Simulation summary

- Pb2Sn4ZnHgSe8 in C2/m: vdW-DF2 (remark: doubtful: it includes the strain energy of another functional's geometry) PbSn2HgSe4–PbSn2ZnSe4 mixing energy (P2/m endmembers as reference) 1.997 meV atom⁻¹